First-principles data

According to BEEF-vdW, Sr4Cu2O4BrClI2 (Amm2) (remark: doubtful: it includes the strain energy of another functional's geometry) has an enthalpy of mixing ΔH_mix from the I4mm end members Sr2CuO2ClI and Sr2CuO2BrI of 0.620 meV per atom.